rev-vdW-DF2 predicts that Ti(HCl)CpNCl2 adsorbed on N/Ti-terminated TiN(100) (remark: this method missed its lab check; some starts fell apart, so it may be short-lived) has a formation energy (against Ti(s), CH4(g), HCl(g), NH3(g) and H2(g)) of 0.03 eV.
rev-vdW-DF2 predicts that the reaction Ru(Me-amd)2(CO)2* → Ru(Me-amd)(CO)2* + Me-amd* on Ru(10-15) precovered with 11.8 H per nm² (1.69 nm² cell, Me-amd: N,N'-dimethylacetamidinate) (remark: this method missed its lab check on clean surfaces' barriers; an adsorbed state may be short-lived; the barrier may be far too high, as the path may not begin at the reactant's lowest pose; the saddle has no imaginary mode on a rigid slab) has an activation barrier from the adsorbed reactant of 0.63 eV.
r2SCAN + T-matrix and Boltzmann transport predicts that a La-for-In substitution in ZB InAs (neutral, 1e20 defects/cm³, 300 K, relaxation-time approximation) (remark: this method missed its lab check; the host's gap nearly or wholly closes in this functional) has a phonon frequency (below which 50% of the heat is carried) of 1.3 THz and a phonon mean free path (below which 50% of the heat is carried) of 110 nm.
r²SCAN predicts that an Ag-for-Nb substitution in tetragonal Nb₄N₃ [I4/mmm] (the lowest of the inequivalent sites, rich limits set by the pure elements or spontaneous vacancies, ignoring other compounds) (remark: not checked against measurements) has a solution energy (Nb-rich, Ag from bulk Ag) of 3.23 eV and a solution energy (N-rich, Ag from bulk Ag) of 1.60 eV.
r²SCAN gives an H atom (neighbours Zn at 1.73 Å (which has 3 O), In at 1.90 Å (4 O); nearest O at 2.63 and 2.94 Å) at an O vacancy with one H 2.3 Å away (charge +1; as H on metal; the missing O was bonded to 1 In, 1 Ga and 1 Zn; the metals nearest to the vacant site are In at 2.1 Å, Zn at 2.4 Å, Ga at 3.3 Å, In at 3.5 Å and Zn at 3.7 Å) in a-InGaZnO₄ at a low density of 5.24 g/cm³ (remark: such values missed their lab check, which had only other elements; a learned potential made the glass; includes a lasting rearrangement of the glass) a quadrupole coupling C_Q of ²H of 0.049 MHz and a field-gradient asymmetry η of 0.46.
HSE06 ΔSCF on r2SCAN+rVV10 geometries gives a C atom (bonded to H and 2 O, and to O of the surface) of intact adsorbed HCOOH on bare (010)-oriented β-Ga₂O₃ surface (coverage 0.73 per nm²) (remark: its lab check passed, but had no case like this; the surface is metastable, as it has a lower form; at best metastable, as a reacted form is lower; a bond of the surface opens) a core-level C 1s binding energy (from the vacuum level of the adsorbate-free surface, calibrated to one measured line) of 294.90 eV.
HSE06 on r2SCAN geometries predicts that a Ga atom (bonded to 4 O; 3.36 Å from the defect) at an O vacancy with one H 2.5 Å away (charge -1; as H on metal; the missing O was bonded to 2 Ga and 1 Zn; the metals nearest to the vacant site are Ga at 1.4 Å, Zn at 1.6 Å, Ga at 2.9 Å, Ga at 3.4 Å and Zn at 3.4 Å) in amorphous In-Ga-Zn oxide (In:Ga:Zn = 2:3:1) (remark: such values missed their lab check; a learned potential made the glass; metals trap two of the electrons, and in HSE06 such forms are almost never as stable as charge +1) has a quadrupole coupling C_Q of ⁷¹Ga of -18.4 MHz.
vdW-DF2 predicts that RuO₄ on unpassivated, bare Pt(111) (coverage 0.94 per nm², intact) (remark: the same calculation in r2SCAN+rVV10 missed its lab check) has an adsorption energy (negative if bound) of -1.59 eV.
RPBE predicts that Si diffusion along the Σ11 (113)[1-10] symmetric tilt grain boundary in bcc Mo (remark: the same calculation in r2SCAN missed its lab check) has a segregation energy from its most stable site in bulk Mo (negative if bound) of -1.26 eV.
PBEsol gives the band of the Ir-H stretch of IrH bonded to 9 Ir (one mode per cell) at the reacting site before the step Cl* + H* → HCl (earlier: HCl dissociates at a bond to H) on pristine Ir(111) slab (1.0 nm² cell) (remark: not checked against measurements) an infrared intensity (per cell, field normal to the surface) of 0.2 km/mol.
HSE06 predicts that a Hf-for-Al substitution neighboring an O-for-N substitution in wurtzite AlN (charge +1, spin 1/2, about C1 symmetry, nucleus: N with 4 Al at 1.88 to 1.89 Å, 3.55 Å from the atom with the most spin) has a net p spin on the atom (in its PAW sphere) of 0.030 electrons.
r2SCAN+rVV10 on rescaled PBEsol geometries predicts that a (597)-oriented NiSi₂ surface (fluorite structure, unreconstructed, terrace ending in a whole Si-Ni-Si layer, vicinal to (111), third lowest-energy edge termination in PBEsol at midway chemical potentials, whose least coordinated atom is Ni with 4 neighbours, with 1 fewer Si atom per period than the crystal and its terraces would have) (remark: not checked against measurements) has a work function of 4.67 eV.
optB88-vdW//rev-vdW-DF2 predicts that the reaction Rh(acac)3* → Rh(acac)2* + acac* on Rh(211) precovered with 0.6 CH₃ per nm² (1.78 nm² cell, acac: acetylacetonate) (remark: the same calculation in rev-vdW-DF2 missed its lab check on clean surfaces' barriers; DFT didn't follow the whole path) has an activation barrier from the adsorbed reactant of 0.93 eV.
rev-vdW-DF2 predicts that the reaction 9 Cu(hfac)(vtms)(g) + 67 [Al(CH3)2Cl]2(g) + 117/2 H2(g) → Cu9Al4(s) + 63 AlH(CH3)2(g) + 67 Al(CH3)Cl2(g) + 9 vtms(g) + 18 C2H2(g) + 18 CO(g) + 66 CH3(g) + 54 HF(g) (hfac: hexafluoroacetylacetonate, vtms: vinyltrimethylsilane, SiC5H12) (remark: this method missed its lab check, putting depositions too far uphill) has an electronic reaction energy of 278.83 eV, a reaction free energy with each gas at 1 bar (200 °C) of 132.27 eV, a reaction free energy with each gas at 1 bar (300 °C) of 104.50 eV and a reaction free energy with each gas at 1 bar (400 °C) of 76.99 eV.
ωB97X-D3(BJ) predicts that the post-reaction complex of the abstraction RhH(CO)₄ + O → Rh(CO)₄ + OH in the gas phase (triplet) has a Rh-H distance (bond that the reaction breaks) of 2.55 Å, a Rh-H Mayer bond order (bond that the reaction breaks) of 0.02, a O-H distance (bond that the reaction forms) of 0.97 Å and a O-H Mayer bond order (bond that the reaction forms) of 0.98.
HSE06 predicts that a Ce-for-In substitution in monoclinic ordered In₀.₁₂₅Al₀.₈₇₅N [Cm] (an ordered alloy) (remark: not checked against measurements) has a zero phonon line (hole capture at charge 0) of 2.63 eV, a relaxation energy (hole capture at charge 0) of 0.72 eV, a mean phonon energy (hole capture at charge 0) of 86 meV, a lower bound on the Huang Rhys factor (hole capture at charge 0) of 8.4, a classical barrier to nonradiative capture (hole capture at charge 0) of 1.26 eV and an emission peak if radiative (hole capture at charge 0) of 1.91 eV.
PBEsol gives the band of the scissor of CH2 bonded to two C (mixed with the bend of CH bonded to two C and Ru; 2 modes per cell) at the reacting site after the step Ru(chd)(CO)3 → Ru(chd)(CO)2* + CO (chd = 1,3-cyclohexadiene) on hydroxylated alpha-Al₂O₃ (0001) carrying 15.3 × 10¹⁴ bridging OH/cm² (1.4 nm² cell) (remark: such values missed their lab check in r2SCAN+rVV10; the product may have lower forms) a harmonic wavenumber (intensity-weighted mean) of 1437 cm-1.
r2SCAN on HSE06 geometries gives a F-for-N substitution neighboring a Li-for-Ga substitution in α-GaN (charge +1, spin 1/2, about Cs symmetry, nucleus: Ga with 4 N at 1.92 to 1.96 Å, 1.95 Å from the atom with the most spin, mean of 2 alike) a quadrupole coupling eQVzz/h of ⁶⁹Ga of 14.6 MHz and a net spin on the atom (in its Voronoi cell) of -0.007 electrons.
r²SCAN predicts that diffusion of interstitial C in hexagonal Hf [P6₃/mmc] (at the highest saddle for diffusion in three dimensions, C next to 5 Hf) has a Bader charge of C of -1.98 e and a Bader volume of C of 14.3 Å³.
HSE06 on r2SCAN geometries gives an O atom (bonded to 2 In and 2 Zn; 2.35 Å from the defect) at interstitial H (charge +1; as a hydroxyl; nearest metals In at 2.5 Å, In at 2.6 Å, In at 2.7 Å, Ga at 2.7 Å and Zn at 3.0 Å) in amorphous In-Ga-Zn oxide (In:Ga:Zn = 5:1:6) (remark: such values missed their lab check; a learned potential made the glass) a quadrupole coupling C_Q of ¹⁷O of 3.44 MHz.
LC-ωPBE-D3(BJ)/SMD//B3LYP-D4 with no outer waters gives the aqueous equilibrium [Cr(H2O)6]³⁺ + C2H7NO ⇌ [Cr(C2H8NO)(OH)(H2O)4]³⁺ + H2O (ligand, in any protonation state: ethanolamine) (remark: the same calculation in ωB97M-V/SMD missed its lab check; the method's mean absolute error on like measurements is 10.4 log units) a log10 of the binding constant at 25 °C of 11.6.
r2SCAN+rVV10 gives the etch step (*O)SiF3 + ClF3(g) → *OClF2 + SiF4(g) (ClF3 breaking the last Si-O back bond; once the site has reacted with 2 HF) on amorphous SiO₂ with a surface F coverage of 4.1 nm⁻² (at the Si that starts bonded to F at 1.56, F at 1.57, F at 1.57 and O at 1.60 Å, whose 1.60 Å bond breaks, 1.45 nm² cell) (remark: not checked against measurements; a better way to the gas may need less; one patch of a glass that a learned potential made; one site of one small amorphous model; the surface is metastable, as it has a lower form) a desorption energy of the gaseous product of 0.38 eV.
r²SCAN gives an O atom (bonded to 3 In and 1 Zn; 3.62 Å from the defect) at an O vacancy (charge 0; the missing O was bonded to 3 In and 1 Zn; nearest metals In at 1.8 Å, In at 2.0 Å, Zn at 2.5 Å, In at 2.7 Å and In at 3.5 Å) in amorphous InZnO_x (In/Zn = 1/3) (remark: not checked against measurements; a learned potential made the glass; it may ionize in a larger cell; with the core hole its sign may differ) an initial-state O 1s binding-energy shift (relative to its element's mean in the defect-free film) of -0.03 eV and an initial-state O 1s binding-energy shift (relative to the same atom without the defect) of -0.12 eV.
r2SCAN+rVV10 gives the reaction In(CH3)3(g) → In(CH3)2* + CH3* (dissociative adsorption) at the two atoms of one dimer (bare Ge and bare Ge) on Ge(001)-(2×1):H surface, apart from the reacting sites (2.56 nm² cell) a zero-point correction to the adsorption energy before reaction of 0.03 eV and a zero-point correction to the reaction energy (from the separated reactants to the product) of 0.08 eV.
LDA on r2SCAN+rVV10 geometries gives a freestanding ZrO₂ membrane with (1̄11) faces and 6 cation layers, derived from the monoclinic P21/c polymorph (with 2 H2O taken up on each face, doped with 1 Al for Zr and 1 interstitial H per 44 Å² cell, dopants in the outermost cation layer) (remark: the same calculation in r2SCAN+rVV10 missed its lab check) a segregation energy from the film's middle (negative if favorable) of -1.022 eV per Al.
r²SCAN gives silver interstitial in amorphous GeSe₂ (charge +1, mean over cells) (remark: a learned potential made the glass; the guest binds to a flaw of the glass in some cells) a Bader charge of Ag (at the start of migration) of 0.34 e, a net spin moment (at the start of migration) of 0.0 μB, a distance from Ag to its nearest atom (at the start of migration) of 2.57 Å and a strain energy of the glass (at the start of migration) of 0.17 eV.
r2SCAN+rVV10 predicts that one Cl atom on free-standing single-layer 1H-WS₂ with an opposite-face S divacancy of minimal separation (at the transition state for passing through) (remark: bonds of the sheet break open) has a harmonic wavenumber of the guest with the sheet held still (highest mode) of 508 cm-1 and a harmonic wavenumber of the guest with the sheet held still (2nd highest mode) of 403 cm-1.
r²SCAN predicts that an In atom (with a share of the trapped electrons; neighbours O at 2.10, 2.13, 2.17 and 2.18 Å; nearest metal In at 2.91 Å; 2.94 Å from the defect) at interstitial H (charge -1; as a hydroxyl; nearest metals Zn at 2.5 Å, Zn at 2.6 Å, Zn at 2.7 Å, Zn at 2.8 Å and Zn at 2.9 Å) in amorphous InZnO_x (In/Zn = 1/2) (remark: such values missed their lab check, which had only other elements; a learned potential made the glass; it may ionize in a larger cell; metals trap two of the electrons, and in HSE06 such forms are almost never as stable as charge +1; includes a lasting rearrangement of the glass; the sign means little, as η is near 1) has a quadrupole coupling C_Q of ¹¹⁵In of 103 MHz and a field-gradient asymmetry η of 0.80.
RPBE//r2SCAN+rVV10 gives the removal of one surface atom as SiCl(g) on Si₀.₅Ge₀.₅(100)-(2×1):Cl surface (one Cl on each dimer atom) with 13.1 O per nm² then adsorbed (1.23 nm² cell) (remark: not checked against measurements; a rebuilt layer, which a real surface needn't reach; an upper bound; one random arrangement of the alloy) a removal energy (at the easiest site found, with any ligands taken from the surface) of 5.44 eV.
ωB97M-V//ωB97X-D3(BJ) predicts that the pre-reaction complex of the gas-phase protonolysis Ti(CH₃CH(CH₃)O)4 + N₂H₄ → Ti(CH₃CH(CH₃)O)3(NH₂NH) + CH₃CH(CH₃)OH (singlet) (remark: not checked against measurements) has an enthalpy at 298 K relative to the separated reactants of -58.1 kJ/mol.
PBEsol on HSE06 geometries gives Mg on Zr's site next to a vacancy of O in monoclinic ZrO2 [P21/c] (charge +1, spin 1/2, on the O site with 3 Zr at a mean 2.09 Å, about C1 symmetry, nucleus: Zr with 7 O at 2.04 to 2.28 Å, 4.64 Å from the atom with the most spin) (remark: this charge is never the stable one) a quadrupole coupling eQVzz/h of ⁹¹Zr of -24.3 MHz and a net spin on the atom (in its Voronoi cell) of 0.002 electrons.
CCSD(T)//ωB97X-D3(BJ) predicts that the process e⁻ + HfCl₃(O₂CH) → HfCl₃⁻ + O₂CH (DEA, gas phase) (remark: not checked against measurements) has a thermochemical threshold energy at 0 K of 4.34 eV.